According to r²SCAN + T-matrix and Boltzmann transport, P substituting for As in B3 AlAs (uncharged defects, concentration 1×10^20 cm^-3) (remark: this method missed its lab check) has an average phonon-defect relaxation rate 1/τ at 0.5 THz, force-constant change only of 0.00019 ns⁻¹, an average phonon-defect relaxation rate 1/τ at 1 THz, force-constant change only of 0.0034 ns⁻¹, an average phonon-defect relaxation rate 1/τ at 1.5 THz, force-constant change only of 0.026 ns⁻¹, an average phonon-defect relaxation rate 1/τ at 2 THz, force-constant change only of 0.14 ns⁻¹, an average phonon-defect relaxation rate 1/τ at 3 THz, force-constant change only of 2.6 ns⁻¹ and an average phonon-defect relaxation rate 1/τ at 4 THz, force-constant change only of 3.9 ns⁻¹. According to HSE06 (partly with r²SCAN force constants) + T-matrix and Boltzmann transport, interstitial As in MgO (Fm-3m) (charge +3, no free-carrier scattering, 1e20 defects/cm³) (remark: the same calculation in r2SCAN missed its lab check on dopants that give free carriers; the defect's scattering is probably a little low) has an average phonon-defect relaxation rate 1/τ at 2 THz, force-constant change only of 35 ns⁻¹, an average phonon-defect relaxation rate 1/τ at 3 THz, force-constant change only of 210 ns⁻¹, an average phonon-defect relaxation rate 1/τ at 4 THz, force-constant change only of 330 ns⁻¹, an average phonon-defect relaxation rate 1/τ at 6 THz, force-constant change only of 360 ns⁻¹, an average phonon-defect relaxation rate 1/τ at 8 THz, force-constant change only of 300 ns⁻¹ and an average phonon-defect relaxation rate 1/τ at 12 THz, force-constant change only of 370 ns⁻¹. According to HSE06 (partly with r²SCAN force constants) + T-matrix and Boltzmann transport, Pd substituting for Si in 4H-SiC (P63mc) (4H phase, 1×10²⁰ defects/cm³ on Si h sites, -1 charge state, spin moment 3 μ_B each, excluding scattering by free carriers) (remark: the same calculation in r2SCAN missed its lab check on dopants that give free carriers; the defect's scattering is probably a little low; leaves out scattering by the defect's spin or reorientation; from a small supercell, whose images affect the defect strongly) has an average phonon-defect relaxation rate 1/τ at 2 THz, force-constant change only of 0.10 ns⁻¹, an average phonon-defect relaxation rate 1/τ at 3 THz, force-constant change only of 0.59 ns⁻¹, an average phonon-defect relaxation rate 1/τ at 4 THz, force-constant change only of 2.3 ns⁻¹, an average phonon-defect relaxation rate 1/τ at 6 THz, force-constant change only of 39 ns⁻¹, an average phonon-defect relaxation rate 1/τ at 8 THz, force-constant change only of 140 ns⁻¹ and an average phonon-defect relaxation rate 1/τ at 12 THz, force-constant change only of 88 ns⁻¹. At the PBEsol (partly with r²SCAN force constants) + T-matrix and Boltzmann transport level, Tl on Si's site in diamond cubic Si (Fd-3m) (charge -1, no free-carrier scattering, 1e20 defects/cm³) (remark: the same calculation in r2SCAN missed its lab check on dopants that give free carriers) shows an average phonon-defect relaxation rate 1/τ at 1 THz, force-constant change only of 0.041 ns⁻¹, an average phonon-defect relaxation rate 1/τ at 1.5 THz, force-constant change only of 0.22 ns⁻¹, an average phonon-defect relaxation rate 1/τ at 2 THz, force-constant change only of 0.91 ns⁻¹, an average phonon-defect relaxation rate 1/τ at 3 THz, force-constant change only of 90 ns⁻¹, an average phonon-defect relaxation rate 1/τ at 4 THz, force-constant change only of 92 ns⁻¹ and an average phonon-defect relaxation rate 1/τ at 6 THz, force-constant change only of 62 ns⁻¹. According to PBEsol (partly with r²SCAN force constants) + T-matrix and Boltzmann transport, Ti on Ga's site in zinc-blende GaP (F-43m) (charge +1, no free-carrier scattering, 1e20 defects/cm³) (remark: the same calculation in r2SCAN missed its lab check on dopants that give free carriers; the defect's scattering is probably a little low; from a small supercell, whose images affect the defect strongly) has an average phonon-defect relaxation rate 1/τ at 0.5 THz, force-constant change only of 0.034 ns⁻¹, an average phonon-defect relaxation rate 1/τ at 1 THz, force-constant change only of 0.66 ns⁻¹, an average phonon-defect relaxation rate 1/τ at 1.5 THz, force-constant change only of 4.7 ns⁻¹, an average phonon-defect relaxation rate 1/τ at 2 THz, force-constant change only of 24 ns⁻¹ and an average phonon-defect relaxation rate 1/τ at 3 THz, force-constant change only of 54 ns⁻¹. According to r²SCAN + T-matrix and Boltzmann transport, Sb substituting for In in zinc-blende InP (1×10²⁰ cm⁻³ of defects in the +2 charge state, neglecting phonon-carrier scattering) (remark: this method missed its lab check on dopants that give free carriers; the defect's scattering is probably a little low) has an average phonon-defect relaxation rate 1/τ at 0.5 THz, force-constant change only of 0.0069 ns⁻¹, an average phonon-defect relaxation rate 1/τ at 1 THz, force-constant change only of 0.14 ns⁻¹, an average phonon-defect relaxation rate 1/τ at 1.5 THz, force-constant change only of 3.9 ns⁻¹, an average phonon-defect relaxation rate 1/τ at 2 THz, force-constant change only of 43 ns⁻¹ and an average phonon-defect relaxation rate 1/τ at 3 THz, force-constant change only of 46 ns⁻¹. At the HSE06 (partly with r²SCAN force constants) + T-matrix and Boltzmann transport level, Sc substituting for Ga in zinc-blende GaAs (uncharged defects, concentration 1×10^20 cm^-3) (remark: the same calculation in r2SCAN missed its lab check; from a small supercell, whose images affect the defect strongly) shows an average phonon-defect relaxation rate 1/τ at 0.5 THz, force-constant change only of 0.071 ns⁻¹, an average phonon-defect relaxation rate 1/τ at 1 THz, force-constant change only of 1.5 ns⁻¹, an average phonon-defect relaxation rate 1/τ at 1.5 THz, force-constant change only of 18 ns⁻¹, an average phonon-defect relaxation rate 1/τ at 2 THz, force-constant change only of 110 ns⁻¹, an average phonon-defect relaxation rate 1/τ at 3 THz, force-constant change only of 38 ns⁻¹ and an average phonon-defect relaxation rate 1/τ at 4 THz, force-constant change only of 2.5 ns⁻¹. According to HSE06 (partly with r²SCAN force constants) + T-matrix and Boltzmann transport, F substituting for O in α-Ga2O3 (R-3c) (1×10²⁰ cm⁻³ of defects in the +1 charge state, neglecting phonon-carrier scattering) (remark: the same calculation in r2SCAN missed its lab check on dopants that give free carriers; the defect's scattering is probably a little low) has an average phonon-defect relaxation rate 1/τ at 1.5 THz, force-constant change only of 0.37 ns⁻¹, an average phonon-defect relaxation rate 1/τ at 2 THz, force-constant change only of 1.3 ns⁻¹, an average phonon-defect relaxation rate 1/τ at 3 THz, force-constant change only of 7.2 ns⁻¹, an average phonon-defect relaxation rate 1/τ at 4 THz, force-constant change only of 23 ns⁻¹, an average phonon-defect relaxation rate 1/τ at 6 THz, force-constant change only of 24 ns⁻¹ and an average phonon-defect relaxation rate 1/τ at 8 THz, force-constant change only of 53 ns⁻¹. At the HSE06 (partly with r²SCAN force constants) + T-matrix and Boltzmann transport level, In substituting for Sn in rutile SnO2 (1×10²⁰ cm⁻³ of defects in the -1 charge state, neglecting phonon-carrier scattering) (remark: the same calculation in r2SCAN missed its lab check on dopants that give free carriers; the defect's scattering is probably a little low) shows an average phonon-defect relaxation rate 1/τ at 1.5 THz, force-constant change only of 0.099 ns⁻¹, an average phonon-defect relaxation rate 1/τ at 2 THz, force-constant change only of 0.39 ns⁻¹, an average phonon-defect relaxation rate 1/τ at 3 THz, force-constant change only of 9.3 ns⁻¹, an average phonon-defect relaxation rate 1/τ at 4 THz, force-constant change only of 15 ns⁻¹, an average phonon-defect relaxation rate 1/τ at 6 THz, force-constant change only of 22 ns⁻¹ and an average phonon-defect relaxation rate 1/τ at 8 THz, force-constant change only of 50 ns⁻¹. According to PBEsol (partly with r²SCAN force constants) + T-matrix and Boltzmann transport, Co substituting for Ga in α-GaN (q = -1, S = 3/2, without phonon–carrier scattering, n_def = 1×10²⁰ cm⁻³) (remark: the same calculation in r2SCAN missed its lab check on dopants that give free carriers; the defect's scattering is probably a little low; leaves out scattering by the defect's spin or reorientation) has an average phonon-defect relaxation rate 1/τ at 1 THz, force-constant change only of 0.029 ns⁻¹, an average phonon-defect relaxation rate 1/τ at 1.5 THz, force-constant change only of 0.15 ns⁻¹, an average phonon-defect relaxation rate 1/τ at 2 THz, force-constant change only of 0.49 ns⁻¹, an average phonon-defect relaxation rate 1/τ at 3 THz, force-constant change only of 3.3 ns⁻¹, an average phonon-defect relaxation rate 1/τ at 4 THz, force-constant change only of 31 ns⁻¹ and an average phonon-defect relaxation rate 1/τ at 6 THz, force-constant change only of 36 ns⁻¹. At the r²SCAN + T-matrix and Boltzmann transport level, In on Ga's site in zinc-blende GaSb (F-43m) (neutral, 1e20 defects/cm³) (remark: this method missed its lab check) shows an average phonon-defect relaxation rate 1/τ at 0.5 THz, force-constant change only of 0.0069 ns⁻¹, an average phonon-defect relaxation rate 1/τ at 1 THz, force-constant change only of 0.20 ns⁻¹, an average phonon-defect relaxation rate 1/τ at 1.5 THz, force-constant change only of 9.3 ns⁻¹, an average phonon-defect relaxation rate 1/τ at 2 THz, force-constant change only of 11 ns⁻¹ and an average phonon-defect relaxation rate 1/τ at 3 THz, force-constant change only of 0.31 ns⁻¹. According to HSE06 (partly with r²SCAN force constants) + T-matrix and Boltzmann transport, Mg substituting for Si in β-Si3N4 (1×10²⁰ cm⁻³ of defects in the -2 charge state, neglecting phonon-carrier scattering) (remark: the same calculation in r2SCAN missed its lab check on dopants that give free carriers; the defect's scattering is probably a little low; this method makes the pure crystal's conductivity far too high) has an average phonon-defect relaxation rate 1/τ at 2 THz, force-constant change only of 0.68 ns⁻¹, an average phonon-defect relaxation rate 1/τ at 3 THz, force-constant change only of 9.5 ns⁻¹, an average phonon-defect relaxation rate 1/τ at 4 THz, force-constant change only of 16 ns⁻¹, an average phonon-defect relaxation rate 1/τ at 6 THz, force-constant change only of 160 ns⁻¹, an average phonon-defect relaxation rate 1/τ at 8 THz, force-constant change only of 170 ns⁻¹ and an average phonon-defect relaxation rate 1/τ at 12 THz, force-constant change only of 120 ns⁻¹.